Simulation summary

According to HSE06 hybrid DFT, Nb₄Mo₃Ru intermetallic [Pmmm] has a formation energy per atom of -0.27 eV atom⁻¹. According to HSE06 hybrid DFT, ordered CaAs₀.₂₅P₂.₇₅ [P1] has a formation energy per atom of -0.62 eV atom⁻¹.